DFT results

We ran LAK on r²SCAN geometries on Tl-doped ZnO (P63mc, 6.25% of Zn sites substituted, 2.6×10²¹ cm⁻³) (neutral dopants in a periodic supercell, undoped r2SCAN lattice parameters, without SOC) (remark: not checked against measurements) and found that its ΔE of the lowest split CBM level (doped minus undoped) is -0.736 eV, its Bloch spectral weight of the lowest-lying level of the split CB edge is 78 %, its doping-induced shift of the second-lowest level of the split conduction band edge is 1.487 eV and its CB-edge spectral weight in the 2nd-lowest split level is 19 %. We ran TASK on r²SCAN geometries on InGaZnO4 (R3m) with I on 6.25% of the O sites (3.1×10²¹ cm⁻³) (crystal with Ga and Zn in separate layers, periodic array of neutral dopants, site beside 1 Ga and 3 Zn, at the undoped r2SCAN lattice, no spin-orbit coupling) (remark: not checked against measurements; the structure may be peculiar to so small a cell; its carriers are neither clearly free nor bound; the conduction band edge is ill-defined) and found that its ΔE of the lowest split CBM level (doped minus undoped) is -0.477 eV, its Bloch spectral weight of the lowest-lying level of the split CB edge is 74 %, its doping-induced shift of the second-lowest level of the split conduction band edge is 1.894 eV and its CB-edge spectral weight in the 2nd-lowest split level is 14 %. We ran r²SCAN on r²SCAN+rVV10 geometries on 2H-stacked MoSe2 (P63/mmc) in which germanium substitutes for 2.08% of the selenium atoms (impurity density 6.7×10²⁰ cm⁻³) (periodically doped bulk layered solid, neutral dopants, cell held at the pristine r2SCAN+rVV10 size and shape, no spin-orbit interaction) (remark: not checked against measurements) and found that its ΔE of the lowest split CBM level (doped minus undoped) is -0.033 eV, its Bloch spectral weight of the lowest-lying level of the split CB edge is 39 %, its doping-induced shift of the second-lowest level of the split conduction band edge is 0.038 eV and its CB-edge spectral weight in the 2nd-lowest split level is 48 %. When SiGe:Mn (F-43m, [Mn] = 1.5×10²¹ cm⁻³, 6.25% of the Si sublattice) (ordered alloy phase, periodic dopants in the neutral charge state, undoped r2SCAN lattice vectors, spin-orbit effects omitted) is calculated with LAK on r²SCAN geometries (remark: not checked against measurements; its carriers are neither clearly free nor bound), the shift due to doping of the lowest-lying minority-spin state of the split conduction band minimum (CBM) is -0.001 eV, the spectral weight w of the lowest-lying sublevel of the minority-spin conduction-band edge is 78 %, the doping-induced shift of the second-lowest level of the split conduction band edge (minority spin) is 0.498 eV and the CBM spectral weight in the second lowest of its split levels (minority spin) is 7 %. We ran LAK on r²SCAN geometries on As-doped InGaZnO4 (R3m, 11.1% of Zn sites substituted, 1.4×10²¹ cm⁻³) (Ga/Zn layered crystal (distinct Ga and Zn layers), neutral dopant superlattice, pristine r2SCAN lattice constants, dopant site symmetry 1, without spin-orbit coupling) (remark: not checked against measurements; another form is close in energy, and other methods may prefer it) and found that its ΔE of the lowest split CBM level (doped minus undoped) is -1.318 eV, its Bloch spectral weight of the lowest-lying level of the split CB edge is 20 %, its doping-induced shift of the second-lowest level of the split conduction band edge is 0.257 eV and its CB-edge spectral weight in the 2nd-lowest split level is 76 %. We ran r²SCAN on ZnSe:Ga (F-43m, N_Ga = 6.9×10²⁰ cm⁻³, 3.12% of Zn sites) (neutral dopants in a periodic supercell, undoped r2SCAN lattice parameters, without SOC) (remark: not checked against measurements; its carriers are neither clearly free nor bound; the conduction band edge is ill-defined) and found that its dopant-induced energy shift of the lowest level arising from conduction-band-edge splitting in the majority-spin channel is -0.268 eV, its spectral weight of the lowest majority-spin level of the split conduction band minimum is 73 %, its majority-spin energy shift due to doping of the second-lowest-lying level of the split conduction band bottom is 0.434 eV and its spectral weight of the second-lowest CBM-derived level (majority spin) is 26 %. We ran r²SCAN on r²SCAN+rVV10 geometries on 2H-stacked WS2 (P63/mmc) in which chlorine substitutes for 1% of the sulfur atoms (impurity density 3.7×10²⁰ cm⁻³) (3D bulk layered phase, charge-neutral ordered dopants, undoped r2SCAN+rVV10 cell, dopant site with only a mirror plane (m), no spin-orbit) (remark: not checked against measurements; another form is close in energy, and other methods may prefer it) and found that its dopant-induced energy shift of the lowest level arising from conduction-band-edge splitting in the majority-spin channel is -0.027 eV, its spectral weight of the lowest majority-spin level of the split conduction band minimum is 80 %, its majority-spin energy shift due to doping of the second-lowest-lying level of the split conduction band bottom is 0.030 eV and its spectral weight of the second-lowest CBM-derived level (majority spin) is 9 %. We ran LAK on r²SCAN+rVV10 geometries on F-doped 2H-MoTe2 (P63/mmc, 6.25% of Te sites substituted, 1.6×10²¹ cm⁻³) (no SOC, bulk layered, periodic neutral dopants at the undoped r2SCAN+rVV10 lattice constants, 3m site) (remark: not checked against measurements; another form is close in energy, and other methods may prefer it) and found that its dopant-induced energy shift of the lowest level arising from conduction-band-edge splitting in the majority-spin channel is -1.308 eV, its spectral weight of the lowest majority-spin level of the split conduction band minimum is 11 %, its majority-spin energy shift due to doping of the second-lowest-lying level of the split conduction band bottom is 0.158 eV, its spectral weight of the second-lowest CBM-derived level (majority spin) is 51 %, its majority-spin ΔECB of the third-lowest split conduction band edge level on doping is 0.417 eV and its majority-spin weight of the third-lowest level split from the CBM is 13 %. We ran TASK on r²SCAN geometries on GaAlAs2 (P-4m2) doped with selenium to 3.4×10²⁰ cm⁻³ (1.56% of the arsenic sites) (ordered alloy phase, periodic dopants in the neutral charge state, undoped r2SCAN lattice vectors, spin-orbit effects omitted) (remark: not checked against measurements) and found that its ΔE of the lowest split CBM level (doped minus undoped) is -0.083 eV, its Bloch spectral weight of the lowest-lying level of the split CB edge is 44 %, its doping-induced shift of the second-lowest level of the split conduction band edge is -0.026 eV and its CB-edge spectral weight in the 2nd-lowest split level is 49 %. When In2O3 (Ia-3) with As on 3.12% of the In sites (9.5×10²⁰ cm⁻³) (periodic array of neutral dopants, site beside 6 O, at the undoped r2SCAN lattice, site symmetry 1, no spin-orbit coupling) is calculated with TASK on r²SCAN geometries (remark: not checked against measurements; another form is close in energy, and other methods may prefer it; the conduction band edge is ill-defined), the ΔE of the lowest split CBM level (doped minus undoped) is -1.345 eV, the Bloch spectral weight of the lowest-lying level of the split CB edge is 21 %, the doping-induced shift of the second-lowest level of the split conduction band edge is 0.278 eV and the CB-edge spectral weight in the 2nd-lowest split level is 76 %. When In2O3:Te (Ia-3, [Te] = 9.5×10²⁰ cm⁻³, 3.12% of In sites) (dopants: neutral and periodic, site neighbors: 6 O, lattice: undoped r2SCAN, site symmetry: 3, SOC: off) is calculated with LAK on r²SCAN geometries (remark: not checked against measurements; another form is close in energy, and other methods may prefer it), the ΔE of the lowest split CBM level (doped minus undoped) is -1.091 eV, the Bloch spectral weight of the lowest-lying level of the split CB edge is 32 %, the doping-induced shift of the second-lowest level of the split conduction band edge is 0.390 eV and the CB-edge spectral weight in the 2nd-lowest split level is 65 %. We ran r²SCAN on BP (F-43m) with O on 1.56% of the P sites (6.7×10²⁰ cm⁻³) (periodic array of neutral dopants, at the undoped r2SCAN lattice, site symmetry 3m, no spin-orbit coupling) (remark: not checked against measurements) and found that its shift due to doping of the lowest-lying minority-spin state of the split conduction band minimum (CBM) is -0.074 eV, its spectral weight w of the lowest-lying sublevel of the minority-spin conduction-band edge is 61 %, its doping-induced shift of the second-lowest level of the split conduction band edge (minority spin) is 0.127 eV, its CBM spectral weight in the second lowest of its split levels (minority spin) is 27 %, its third-lowest conduction band edge sublevel shift on doping (minority spin) is 0.399 eV and its percentage spectral weight of the third-lowest split CBM level, minority-spin channel is 10 %.